DFT results

La12Al7Si in #140 by r2SCAN meta-GGA → magnetic moment per atom 0.03 Bohr magnetons per atom
BaGeTeO6 in #163 by r2SCAN meta-GGA → 11 component of the elastic stiffness tensor in Voigt notation 233 GPa, 12 component of the elastic stiffness tensor in Voigt notation 99.6 GPa, 13 component of the elastic stiffness tensor in Voigt notation 53.8 GPa, 33 component of the elastic stiffness tensor in Voigt notation 133 GPa, 44 component of the elastic stiffness tensor in Voigt notation 38.2 GPa, 15 component of the elastic stiffness tensor in Voigt notation 18.6 GPa
ordered In0.5Al0.5WO4 in #164 by r2SCAN+U → volume 16.3 Å³/atom
MgCu2Al5 in #71 by r2SCAN meta-GGA → ΔEf -0.09 eV atom⁻¹
Sc2Zn16Ga in #160 by r2SCAN meta-GGA → number of electrons in occupied 3d states per Sc atom 2.4, Sc 3d-band center vs. EF (occupied states) -1.73 eV, number of electrons in occupied 3d states per Zn atom 10, Zn 3d-band center vs. EF (occupied states) -8.01 eV, number of electrons in occupied 4s states per Ga atom 1.6, Ga 4s-band center vs. EF (occupied states) -6.85 eV
CaRuSb in #129 by r2SCAN meta-GGA → CIE 1976 lightness 70, CIE a* -2, CIELAB b* -7, C* 8
Li15(NH)7(NH2) in #7 by r2SCAN meta-GGA → average Bader volume per Li atom 3.2 Å^3, average Bader volume per N atom 20.9 Å^3, average Bader volume per H atom 4.3 Å^3
Rb2Hg2PdCl8 in #12 by HSE06 hybrid DFT → calculated direct gap Eg^dir 3.31 eV, calculated electronic band gap Eg with SOC included 3.24 eV, calculated minimum direct band gap with spin-orbit coupling 3.27 eV
La2MnIr4Si3 in #115 by r2SCAN meta-GGA → avg. Bader charge (La) 1.61 e, avg. Bader charge (Mn) 0.74 e, avg. Bader charge (Ir) -1.56 e, avg. Bader charge (Si) 0.76 e
ordered Ba0.5Ca0.5GaAl in #164 by r2SCAN meta-GGA → plasma frequency 2.72 eV, Fermi velocity vF (rms) 3.98 ×10⁵ m/s, product of electrical resistivity ρ and carrier mean free path λ 29.1 ×10⁻¹⁶ Ω m², lowest free-carrier plasma energy 2.06 eV, maximum plasma energy ħω_p 2.99 eV, ρ0λ along the best axis 25.9 ×10⁻¹⁶ Ω m²
La2HfO5 in #63 by r2SCAN meta-GGA → c-axis electron effective mass 0.48 m₀, electron effective mass along the a axis 0.70 m₀, electron effective mass along [010] 0.75 m₀
Mg9In4 in #87 by r2SCAN meta-GGA → EFG Vzz (In) 3.93 ×10²¹ V/m², EFG asymmetry parameter η at the In site 0.77, magnitude of CQ(In) 73.4 MHz, highest In NQR frequency 11.6 MHz
NbCo2Ru in P4/mmm by r2SCAN + SOC → orbital moment of Co for c-axis magnetisation 0.069 μB, orbital moment μL of Co for spins parallel to the a axis 0.065 μB
FeCuZn6 in #123 by r2SCAN meta-GGA → largest on-site spin moment (sphere-integrated) 2.56 μB
CaTa3S6 in #193 by r2SCAN meta-GGA → calculated electronic band gap Eg with SOC included 0.00 eV
ordered Ba0.25Sr0.5Ca0.25 in #10 by r2SCAN meta-GGA → volume 55.4 Å³/atom